Simulation summary

| Crystal | Space group | System | experimental value | Functional | Remark | Result |
|---|---|---|---|---|---|---|
| TaNbAsP | #44 | at 7.5 GPa | - | DFT-PBE | - | density of states within about 0.2 eV of the Fermi level 0.160 states/eV per atom |
| TaSnTe₄ | #10 | - | - | r2SCAN+D3(BJ) | doubtful: it includes the strain energy of another functional's geometry | energy of formation -0.26 eV/atom |
| AgBr | #216 | +1.5% biaxial strain in the (001) plane | unstrained AgBr (Fm-3m): electron mass 0.289 m_e (polaron mass, low temperature, cyclotron resonance) | PBEsol+D3(BJ) | - | mean electron mass 0.16 m_e |
| Cd₂SnZnO₄ | #6 | - | - | r2SCAN+D3(BJ) | - | energy of formation -1.29 eV/atom |